[HSE06 on r2SCAN geometries] amorphous indium-gallium oxide (1:2 In:Ga), H atom (neighbours Ga at 1.62 Å (which has 4 O), Ga at 1.93 Å (5 O); nearest O at 2.44 and 2.59 Å) at an O vacancy holding one H (charge 0; as H on metal; the missing O was bonded to 3 Ga; nearest metals Ga at 1.6 Å, Ga at 2.2 Å, Ga at 2.6 Å, Ga at 2.8 Å and Ga at 3.1 Å) (remark: a learned potential made the glass; this form is never the stable one in HSE06): local s spin magnetization inside the PAW sphere = 0.006 electrons
[r2SCAN] Co at the coincidence-site interface formed by Mo(110) and 3C-SiC(111) with Si termination, solute on the most open Mo site, one per 0.84 nm², 6:5 cell match, 19.5° rotation, SiC strain 2.3% and 0.2% (remark: not checked against measurements; an idealized interface, with no sites tried inside the SiC): E_seg relative to a substitutional site in bulk Mo (negative if bound) = -0.11 eV
[HSE06 (partly with r2SCAN force constants) + T-matrix and Boltzmann transport] beta-Si3N4 (P63/m), Cd on Si's site, charge -2, no free-carrier scattering, 1e20 defects/cm³, averaged over directions (remark: the same calculation in r2SCAN missed its lab check on dopants that give free carriers; the defect's scattering is probably a little low; this method makes the pure crystal's conductivity far too high): κL (300 K, defect IFC perturbation only) = 75.5 W/(m K)
[DD-RSH-CAM] BN (F-43m), potassium on the boron site (K_B) (remark: not converged with the cell's size): ε(-1/-2) − Ev = 3.65 eV, Ec − ε(-1/-2) = 2.89 eV
[r2SCAN] amorphous indium-gallium oxide (1:5 In:Ga), O atom (bonded to 3 Ga; 2.58 Å from the defect) at an O vacancy holding one H (charge -1; as H on metal; the missing O was bonded to 1 In and 2 Ga; nearest metals Ga at 1.3 Å, Ga at 1.8 Å, In at 2.4 Å, Ga at 3.1 Å and Ga at 3.6 Å) (remark: not checked against measurements; a learned potential made the glass; the structure isn't a minimum in HSE06; it may ionize in a larger cell; metals trap two of the electrons, and in HSE06 such forms are almost never as stable as charge +1; without the cell's charged background, about 0.2 eV higher per unit of positive charge; with the core hole its sign may differ): initial-state O 1s core-level binding energy shift relative to the O average in the defect-free film = -0.66 eV, O 1s binding energy shift in the initial-state approximation, relative to the same atom without the defect = 0.00 eV
[r2SCAN+rVV10] free-standing (001) slab of monoclinic (P21/c) HfO2 with 6 cation layers, 2x1 cell, bare film, Be-doped at 1 Hf sites with 1 O vacancy, cell area 53 Å², dopants in the 2nd cation layer (remark: not checked against measurements): mean effective coordination number (ECoN) of Be = 3.8, mean Be–ligand bond length = 1.691 Å, average net Bader charge per Be atom = 1.75 e, min. V_O–Be spacing = 3.28 Å, mean bond-vector change far from the dopant atoms = 0.07 Å
[HSE06] monoclinic HfO2 (P21/c), S on O's site next to Sr on Hf's site, in its lowest form at each charge (remark: its two charges lie on unlike sites or axes; not checked against measurements): ε(0/-2) − Ev = 2.63 eV, pressure coefficient of the (0/-2) charge transition level with respect to the valence band edge = 6 meV/GPa, pressure coefficient of the depth of the (0/-2) charge transition level below the conduction band edge = -6 meV/GPa
[r2SCAN] AlN (P63mc), interstitial Li at the threading mixed (a+c) dislocation, Burgers vector 1/3⟨11-23⟩, line along [0001], glide plane (1-100), lowest core structure found, one defect per 10.0 Å of line: shortest interatomic distance to Li at the core in charge state 0 = 1.87 Å, Löwdin atomic charge of Li at the dislocation core (defect charge state 0) = 0.80 e, Hirshfeld-projected atomic moment of lithium at the dislocation core for defect charge 0 = 0.02 μB, distance from the dislocation core center to the most stable site, q = 0 = 4.0 Å, ΔV/V (Voronoi) of its most favorable site in the clean core (q = 0) = 9.1 %
[RPBE at r2SCAN's lattice] θ-Al2O3 (C2/m), nitrogen–vacancy complex (N_O–V_Al), charge +4, at a 3-fold site of O, Cs symmetry, local vibrational mode: the 3rd highest of 3, mostly of atoms other than the defect's N (remark: its lab check passed, but had no case like this; the structure may be metastable in r2SCAN): harmonic mode frequency ω (100-site supercell, Brillouin zone sampled at one point) = 1051 cm⁻¹
[r2SCAN+rVV10] FE Hf0.5Zr0.5O2(111) (Pca2_1) between (111)-oriented iridium plates with no voltage across them, 6 cation planes thick, ordered alloy, fcc Ir strained to fit the film, abrupt single-domain model, polarization counted from cubic fluorite, with 1/2 O added and 1/2 H added for each outermost cation at its top interface, polarized toward the top interface (remark: not checked against measurements): Δ(E_CBM − EF) at the top interface relative to the stoichiometric termination = 0.65 eV
[ωB97X-D3(BJ)] the gas-phase protolysis SiH3N(CH3)2 + PH3 → PH2SiH3 + HN(CH3)2: entropy change of the reaction at 298 K and 1 bar = 13.3 J/(mol K), ΔZPE_rxn = 8.8 kJ/mol
[PBE0-D3(BJ)//ωB97X-D3(BJ)] the gas-phase dissociative electron attachment e⁻ + Fe(CO)4(NCMe) → Fe(CO)3(NCMe)⁻ (rearranged) + CO, NCMe: acetonitrile (remark: not checked against measurements; the double hybrid and the other functionals disagree): thermochemical onset at 0 K = -0.53 eV